DFT results

Task: estimate the r2SCAN + one-dimensional multiphonon theory with HSE06 coupling result for a defect pair of an As substitutional on Si and a H interstitial defect in 4H-SiC (hexagonal Si site, spin moment 0 μB in charge state +2 and 1 μB in charge state +1, metastable in charge state +1) (remark: a lower electronic state was found; one charge is never the lowest (negative U); the pair isn't bound at some charges; one vibration describes it poorly; such values missed their lab check badly, and real capture can be far faster).
Answer: hole capture cross section by direct multiphonon emission at 300 K for the defect in charge state +1 3e-19 cm²

Task: estimate the r2SCAN + one-dimensional multiphonon theory with HSE06 coupling result for interstitial H in CaF2 (Fm-3m) (net spin 1 μB at charge 0 and 0 μB at charge -1) (remark: one charge is never the lowest (negative U); such values missed their lab check badly, and real capture can be far faster).
Answer: direct multiphonon-emission cross section for conduction-band electron capture at 300 K, q = 0 6.9e-17 cm²

Task: estimate the DD-r2SCAN + one-dimensional multiphonon theory with HSE06 coupling result for an Al substitutional on Y in cubic Y₂O₃ (Y site in a shell of 6 O, mean radius 2.28 Å, charge states +1 and 0 with net moments of 1 μB and 0 μB respectively) (remark: the host also self-traps holes; from an extrapolated curve; such values missed their lab check badly, and real capture can be far faster).
Answer: hole capture cross section by direct multiphonon emission at 300 K for the defect in charge state 0 2.1e-15 cm²

Q: What does HSE06 + one-dimensional multiphonon theory give for a N antisite on the B site in c-BN (total magnetization (μB): 1 for q = -1, 0 for q = -2, metastable minimum for q = -1) (remark: such values missed their lab check badly, and real capture can be far faster)?
A: The direct multiphonon-emission cross section for conduction-band electron capture at 300 K, q = -1 is 7.6e-19 cm², the direct multiphonon-emission cross section for conduction-band electron capture at 150 K, q = -1 is 1.2e-19 cm², the direct multiphonon-emission cross section for conduction-band electron capture at 450 K, q = -1 is 1.7e-18 cm², the Cn (300 K, direct multiphonon capture, defect charge q = -1 before capture) is 1.4e-11 cm³/s and the apparent activation energy for thermally activated electron capture, from σn(T) near 300 K, capture at charge -1 is 0.06 eV.

Q: What does HISS + one-dimensional multiphonon theory with HSE06 coupling give for Ti on Ge's site in α-quartz GeO2 (P3121) (net spin 1 μB at charge +1 and 0 μB at charge 0) (remark: the same atoms are lower as another defect; the carrier changes its orbital on the way; from an extrapolated curve; such values missed their lab check badly, and real capture can be far faster)?
A: The hole capture cross section by direct multiphonon emission at 300 K for the defect in charge state 0 is 7.8e-16 cm².

Q: What does HSE06 + one-dimensional multiphonon theory give for a Pb substitutional on Zr in monoclinic ZrO₂ (M_tot = 1 μ_B at q = -1, M_tot = 0 μ_B at q = -2) (remark: one charge is never the lowest (negative U); such values missed their lab check badly, and real capture can be far faster)?
A: The direct multiphonon-emission cross section for conduction-band electron capture at 300 K, q = -1 is 8.3e-21 cm², the direct multiphonon-emission cross section for conduction-band electron capture at 150 K, q = -1 is 7.1e-22 cm², the direct multiphonon-emission cross section for conduction-band electron capture at 450 K, q = -1 is 6.1e-20 cm², the Cn (300 K, direct multiphonon capture, defect charge q = -1 before capture) is 5.6e-14 cm³/s and the apparent activation energy for thermally activated electron capture, from σn(T) near 300 K, capture at charge -1 is 0.11 eV.

Task: estimate the HSE06 + one-dimensional multiphonon theory result for a Re substitutional on Sn in cassiterite (SnO₂) (M_tot = 2 μ_B at q = +1, M_tot = 3 μ_B at q = 0) (remark: other routes probably dominate; depends on where the coupling is taken; such values missed their lab check badly, and real capture can be far faster).
Answer: direct multiphonon-emission cross section for conduction-band electron capture at 300 K, q = +1 4.8e-19 cm², direct multiphonon-emission cross section for conduction-band electron capture at 150 K, q = +1 6.2e-19 cm², direct multiphonon-emission cross section for conduction-band electron capture at 450 K, q = +1 4.8e-19 cm², Cn (300 K, direct multiphonon capture, defect charge q = +1 before capture) 1.2e-11 cm³/s and apparent activation energy for thermally activated electron capture, from σn(T) near 300 K, capture at charge +1 0.00 eV

Q: What does DD-r2SCAN + one-dimensional multiphonon theory with HSE06 coupling give for a defect pair of Au on a lattice site and a vanadium interstitial defect in diamond cubic Si (M_tot = 2 μ_B at q = +2, M_tot = 1 μ_B at q = +1) (remark: may be a broken-symmetry spin state; such values missed their lab check badly, and real capture can be far faster)?
A: The hole capture cross section by direct multiphonon emission at 300 K for the defect in charge state +1 is 3.7e-16 cm².

Q: What does HSE06 + one-dimensional multiphonon theory give for S on As's site next to a vacancy of As in zinc-blende GaAs (F-43m) (net spin 0 μB at charge 0 and 1 μB at charge -1) (remark: the same atoms are lower as another defect; it has rearranged away from the named sites; one vibration describes it poorly; depends on where the coupling is taken; such values missed their lab check badly, and real capture can be far faster)?
A: The direct multiphonon-emission cross section for conduction-band electron capture at 300 K, q = 0 is 6.9e-21 cm², the direct multiphonon-emission cross section for conduction-band electron capture at 150 K, q = 0 is 3.3e-22 cm², the direct multiphonon-emission cross section for conduction-band electron capture at 450 K, q = 0 is 1.6e-20 cm², the Cn (300 K, direct multiphonon capture, defect charge q = 0 before capture) is 3.3e-13 cm³/s and the apparent activation energy for thermally activated electron capture, from σn(T) near 300 K, capture at charge 0 is 0.07 eV.

Q: What does HISS + one-dimensional multiphonon theory with HSE06 coupling give for a defect pair of a Li substitutional on Ga and a vacant O site in β-Ga₂O₃ (with the Ga site 4-coordinated by O (⟨d⟩ = 1.84 Å) and the O site 3-coordinated by Ga (⟨d⟩ = 1.91 Å), net spin moment 2 μ_B at q = +2, 1 μ_B at q = +1) (remark: the host also self-traps holes; the repulsion is overstated; such values missed their lab check badly, and real capture can be far faster)?
A: The hole capture cross section by direct multiphonon emission at 300 K for the defect in charge state +1 is 6.6e-20 cm².

Q: What does HISS + one-dimensional multiphonon theory with HSE06 coupling give for a defect pair of a Mg substitutional on Ga and a vacant Ga site in wurtzite GaN (P6₃mc) (M_tot = 1 μ_B at q = +1, M_tot = 0 μ_B at q = 0) (remark: from an extrapolated curve; such values missed their lab check badly, and real capture can be far faster)?
A: The hole capture cross section by direct multiphonon emission at 300 K for the defect in charge state 0 is 9.3e-17 cm².

Q: What does DD-r2SCAN + one-dimensional multiphonon theory with HSE06 coupling give for a defect pair of an Al substitutional on Si and a Sn substitutional on Si in alpha-quartz SiO₂ (P3₂21) (M_tot = 0 μ_B at q = -1, M_tot = 1 μ_B at q = -2) (remark: the same atoms are lower as another defect; the pair isn't bound at some charges; the repulsion is overstated; such values missed their lab check badly, and real capture can be far faster)?
A: The direct multiphonon-emission cross section for conduction-band electron capture at 300 K, q = -1 is 3.8e-18 cm².

Task: estimate the HISS + one-dimensional multiphonon theory with HSE06 coupling result for a defect pair of a F substitutional on O and a H interstitial defect in α-Al₂O₃ (M_tot = 1 μ_B at q = +1, M_tot = 0 μ_B at q = 0) (remark: one charge is never the lowest (negative U); one vibration describes it poorly; other routes probably dominate; such values missed their lab check badly, and real capture can be far faster).
Answer: direct multiphonon-emission cross section for conduction-band electron capture at 300 K, q = +1 1.6e-19 cm²

Q: What does HSE06 + one-dimensional multiphonon theory give for an Al antisite on the As site in zinc-blende AlAs (M_tot = 1 μ_B at q = -1, M_tot = 0 μ_B at q = -2) (remark: the carrier changes its orbital on the way; other routes probably dominate; depends on where the coupling is taken; such values missed their lab check badly, and real capture can be far faster)?
A: The direct multiphonon-emission cross section for conduction-band electron capture at 300 K, q = -1 is 7.7e-22 cm², the direct multiphonon-emission cross section for conduction-band electron capture at 150 K, q = -1 is 1e-22 cm², the direct multiphonon-emission cross section for conduction-band electron capture at 450 K, q = -1 is 1.7e-21 cm², the Cn (300 K, direct multiphonon capture, defect charge q = -1 before capture) is 1.5e-14 cm³/s and the apparent activation energy for thermally activated electron capture, from σn(T) near 300 K, capture at charge -1 is 0.06 eV.

Q: What does HSE06 + one-dimensional multiphonon theory give for Te on O's site in bixbyite In2O3 (Ia-3) (net spin 1 μB at charge +3 and 0 μB at charge +2, in a metastable form at charge +3) (remark: it has rearranged away from the named sites; one charge is never the lowest (negative U); one vibration describes it poorly; other routes probably dominate; such values missed their lab check badly, and real capture can be far faster)?
A: The direct multiphonon-emission cross section for conduction-band electron capture at 300 K, q = +3 is 9.3e-17 cm², the direct multiphonon-emission cross section for conduction-band electron capture at 150 K, q = +3 is 4.3e-17 cm², the direct multiphonon-emission cross section for conduction-band electron capture at 450 K, q = +3 is 2e-16 cm², the Cn (300 K, direct multiphonon capture, defect charge q = +3 before capture) is 2.3e-09 cm³/s and the apparent activation energy for thermally activated electron capture, from σn(T) near 300 K, capture at charge +3 is 0.04 eV.

Q: What does HISS + one-dimensional multiphonon theory with HSE06 coupling give for Si on Al's site next to a vacancy of Al in wurtzite AlN (P63mc) (net spin 2 μB at charge +2 and 3 μB at charge +1, in a metastable form at charge +2) (remark: may be a broken-symmetry spin state; the spin is unsure; the pair isn't bound at some charges; the carrier changes its orbital on the way; such values missed their lab check badly, and real capture can be far faster)?
A: The hole capture cross section by direct multiphonon emission at 300 K for the defect in charge state +1 is 3.6e-18 cm².

Q: What does HSE06 + one-dimensional multiphonon theory give for an In substitutional on Hf in HfO₂ (hafnium oxide) (Pca2₁) (M_tot = 1 μ_B at q = -2, M_tot = 0 μ_B at q = -3) (remark: one charge is never the lowest (negative U); the same atoms are lower as another defect; such values missed their lab check badly, and real capture can be far faster)?
A: The direct multiphonon-emission cross section for conduction-band electron capture at 300 K, q = -2 is 1.4e-19 cm², the direct multiphonon-emission cross section for conduction-band electron capture at 150 K, q = -2 is 2.6e-21 cm², the direct multiphonon-emission cross section for conduction-band electron capture at 450 K, q = -2 is 8.7e-19 cm², the Cn (300 K, direct multiphonon capture, defect charge q = -2 before capture) is 1.2e-12 cm³/s and the apparent activation energy for thermally activated electron capture, from σn(T) near 300 K, capture at charge -2 is 0.13 eV.

Task: estimate the HSE06 + one-dimensional multiphonon theory result for a Cu substitutional on Ti in rutile (TiO₂) (M_tot = 4 μ_B at q = +1, M_tot = 3 μ_B at q = 0) (remark: the same atoms are lower as another defect; depends on the cell's size; the host also self-traps holes; from an extrapolated curve; such values missed their lab check badly, and real capture can be far faster).
Answer: hole capture cross section by direct multiphonon emission at 300 K for the defect in charge state 0 3.2e-16 cm², hole capture cross section by direct multiphonon emission at 150 K for the defect in charge state 0 4.1e-17 cm², hole capture cross section by direct multiphonon emission at 450 K for the defect in charge state 0 8.2e-16 cm², hole capture coefficient Cp at 300 K by direct multiphonon capture, initial charge state 0 2.3e-09 cm³/s and Ea(σp) near 300 K, q = 0 before capture 0.07 eV

Task: estimate the HISS + one-dimensional multiphonon theory with HSE06 coupling result for a defect pair of an Al substitutional on Si and a H interstitial defect in beta-Si₃N₄ (M_tot = 1 μ_B at q = -1, M_tot = 0 μ_B at q = -2) (remark: one charge is never the lowest (negative U); it has rearranged away from the named sites; the pair isn't bound at some charges; one vibration describes it poorly; other routes probably dominate; depends on where the coupling is taken; such values missed their lab check badly, and real capture can be far faster).
Answer: hole capture cross section by direct multiphonon emission at 300 K for the defect in charge state -2 1.7e-16 cm²

Q: What does r2SCAN + one-dimensional multiphonon theory with HSE06 coupling give for Te on O's site in wurtzite ZnO (P63mc) (net spin 1 μB at charge +1 and 0 μB at charge 0) (remark: depends on where the coupling is taken; such values missed their lab check badly, and real capture can be far faster)?
A: The hole capture cross section by direct multiphonon emission at 300 K for the defect in charge state 0 is 1.4e-16 cm².

Q: What does r2SCAN + one-dimensional multiphonon theory with HSE06 coupling give for a Mo substitutional on Cd in zinc-blende CdTe (F4̄3m) (M_tot = 2 μ_B at q = +2, M_tot = 3 μ_B at q = +1) (remark: from an extrapolated curve; other routes probably dominate; such values missed their lab check badly, and real capture can be far faster)?
A: The direct multiphonon-emission cross section for conduction-band electron capture at 300 K, q = +2 is 5e-19 cm².

Q: What does r2SCAN + one-dimensional multiphonon theory with HSE06 coupling give for a Zr substitutional on Mg in rock-salt MgO (M_tot = 0 μ_B at q = +2, M_tot = 1 μ_B at q = +1) (remark: the carrier changes its orbital on the way; from an extrapolated curve; other routes probably dominate; such values missed their lab check badly, and real capture can be far faster)?
A: The direct multiphonon-emission cross section for conduction-band electron capture at 300 K, q = +2 is 1.2e-17 cm².

Task: estimate the r2SCAN + one-dimensional multiphonon theory with HSE06 coupling result for Al on Hf's site in HfZrO4 (Pc) (net spin 2 μB at charge +1 and 1 μB at charge 0) (remark: the same atoms are lower as another defect; one charge would lose its carrier to a band; the host also self-traps holes; from an extrapolated curve; such values missed their lab check badly, and real capture can be far faster).
Answer: hole capture cross section by direct multiphonon emission at 300 K for the defect in charge state 0 1.4e-20 cm²

Task: estimate the HISS + one-dimensional multiphonon theory with HSE06 coupling result for interstitial P in zinc-blende InP (F4̄3m) (M_tot = 1 μ_B at q = 0, M_tot = 0 μ_B at q = -1) (remark: such values missed their lab check badly, and real capture can be far faster).
Answer: direct multiphonon-emission cross section for conduction-band electron capture at 300 K, q = 0 2.1e-16 cm²